{"formula": "KNaSmNbO5", "sg": "P4/nmm, #129", "case": "at 300 K", "xc": "r2SCAN", "cutoff frequency for 50% of the phonon heat transport [cm-1]": 49, "cutoff frequency for 90% of the phonon heat transport [cm-1]": 298}
{"formula": "YBO3", "sg": "P-1, #2", "case": "at 600 K", "xc": "r2SCAN", "cutoff frequency for 50% of the phonon heat transport [cm-1]": 78, "cutoff frequency for 90% of the phonon heat transport [cm-1]": 244}
{"formula": "Ag2InBS4", "sg": "I-4, #82", "case": "at 300 K", "xc": "r2SCAN", "cutoff frequency for 50% of the phonon heat transport [cm-1]": 40, "cutoff frequency for 90% of the phonon heat transport [cm-1]": 163}
{"formula": "KPrSiS4", "sg": "P21, #4", "case": "at 300 K", "xc": "r2SCAN+rVV10", "cutoff frequency for 50% of the phonon heat transport [cm-1]": 32, "cutoff frequency for 90% of the phonon heat transport [cm-1]": 173}
{"formula": "NdS2", "sg": "P21/c", "case": "at 300 K", "xc": "r2SCAN", "cutoff frequency for 50% of the phonon heat transport [cm-1]": 53, "cutoff frequency for 90% of the phonon heat transport [cm-1]": 134}
{"formula": "ordered Mg0.125Cd0.875O", "sg": "P3m1, #156", "case": "at 300 K", "xc": "r2SCAN", "cutoff frequency for 50% of the phonon heat transport [cm-1]": 46, "cutoff frequency for 90% of the phonon heat transport [cm-1]": 94}
{"formula": "Ca7SnN6", "sg": "Ibam, #72", "case": "at 300 K", "xc": "r2SCAN", "cutoff frequency for 50% of the phonon heat transport [cm-1]": 63, "cutoff frequency for 90% of the phonon heat transport [cm-1]": 210}
{"formula": "Cs3MnO3", "sg": "P-1, #2", "case": "at 300 K", "xc": "r2SCAN+U", "cutoff frequency for 50% of the phonon heat transport [cm-1]": 33, "cutoff frequency for 90% of the phonon heat transport [cm-1]": 317}
{"formula": "PrVO4", "sg": "I41/amd, #141", "case": "at 300 K", "xc": "r2SCAN", "cutoff frequency for 50% of the phonon heat transport [cm-1]": 62, "cutoff frequency for 90% of the phonon heat transport [cm-1]": 162}
{"formula": "Ba2V3O9", "sg": "P21, #4", "case": "at 300 K", "xc": "r2SCAN+U", "cutoff frequency for 50% of the phonon heat transport [cm-1]": 40, "cutoff frequency for 90% of the phonon heat transport [cm-1]": 393}
{"formula": "BaY2S4", "sg": "Cmcm, #63", "case": "at 600 K", "xc": "r2SCAN+rVV10", "cutoff frequency for 50% of the phonon heat transport [cm-1]": 48, "cutoff frequency for 90% of the phonon heat transport [cm-1]": 154}
{"formula": "Cu2HgSiS4", "sg": "I-42m, #121", "case": "at 300 K", "xc": "r2SCAN", "cutoff frequency for 50% of the phonon heat transport [cm-1]": 27, "cutoff frequency for 90% of the phonon heat transport [cm-1]": 86}